{"compound": "pristine copper (111) substrate", "system": "surface Cu atom (bonded to 9 Cu, and to Ru of the adsorbate; level with the adsorbate-free surface's top heavy atom; one of 2 alike) beside intact adsorbed tricarbonyl(1,3-cyclohexadiene)ruthenium, coverage 1.14 per nm²", "method": "r²SCAN ΔSCF on r²SCAN+rVV10 geometries", "remark": "its lab check passed, but had no case like this; partly dissociated, with a bond stretched by over 18%; at best metastable, as a reacted form is lower", "EB(Cu 2p3/2) (EF = 0, calibrated to one experimental line) [eV]": 932.63, "Cu 2p3/2 binding energy shift relative to the substrate peak [eV]": -0.17, "initial-state term of ΔEB(Cu 2p3/2) relative to the substrate line [eV]": -0.20, "Cu 2p3/2 final-state shift vs. the substrate line [eV]": 0.03}